r2SCAN run on monoclinic Mo₃ReS₅Se₃ in Pm, no. 6 finished: density of states within about 0.4 eV of the Fermi energy = 0.248 states/eV per atom
WC run on rhombohedral Hf₂Ti₆C₅ (hafnium titanium carbide) in R3̄m, no. 166 finished: density of states within about 0.4 eV of the Fermi energy = 0.491 states/eV per atom
PBE run on epsilon-FeSi-type NiSi, Bi incorporated on the Si sublattice, 25% Bi finished: density of states within about 0.4 eV of the Fermi energy = 0.460 states/eV per atom
PBE run on TaPbSe2 in P-6m2, W substituting for Ta, 25% W (remark: doubtful) finished: density of states within about 0.4 eV of the Fermi energy = 0.254 states/eV per atom
PBE+D3(BJ) run on trigonal ordered SnS₁.₇₅Te₀.₂₅ in P3m1, no. 156, Al incorporated on the Sn sublattice (site 4 of 4), 25% Al finished: density of states within about 0.4 eV of the Fermi energy = 0.316 states/eV per atom
PBE+rVV10L run on orthorhombic NiAl₇ intermetallic in Fmmm, no. 69 finished: density of states within about 0.4 eV of the Fermi energy = 0.380 states/eV per atom
PBEsol run on tetragonal Hf₃Ge₂ (hafnium germanide) in P4/mbm, no. 127, neutral Hf monovacancy (4-fold site), 30-atom cell finished: density of states within about 0.4 eV of the Fermi energy = 0.593 states/eV per atom
PBEsol run on rhombohedral FePdSi₄ (iron palladium silicide) in R3̄m, no. 166, Ag incorporated on the Pd sublattice, 1 in 4 finished: density of states within about 0.4 eV of the Fermi energy = 0.387 states/eV per atom
revTPSS run on trigonal MoS₃TeV in P3m1, no. 156 finished: density of states within about 0.4 eV of the Fermi energy = 0.395 states/eV per atom, electron spin polarization in an energy window around EF = -29.79 %, highest spin moment of any atom = 0.684 μ_B
LDA run on orthorhombic MnVO₄ (manganese vanadium oxide) in Cmcm, no. 63 finished: density of states within about 0.4 eV of the Fermi energy = 0.412 states/eV per atom, electron spin polarization in an energy window around EF = -72.75 %, highest spin moment of any atom = 1.931 μ_B
r2SCAN run on trigonal Mg₂Pb intermetallic in P3̄m1, no. 164, neutral Mg on the Pb site, 27-atom cell finished: density of states within about 0.4 eV of the Fermi energy = 0.390 states/eV per atom
r2SCAN run on tetragonal Sr₂TiNbO₆ (strontium titanium niobium oxide) in P4/mmm, no. 123 finished: density of states within about 0.4 eV of the Fermi energy = 0.212 states/eV per atom